Simulation summary

CdSb(0 1 0) (Pbca), 12.2 Å thick; r2SCAN (remark: doubtful: it includes the strain energy of another functional's geometry); surface energy: 0.4 J/m2
Fe2Si (I4/mmm), (001) surface, 13.2 Å film; LDA (remark: doubtful: it includes the strain energy of another functional's geometry); surface energy: 3.7 J/m2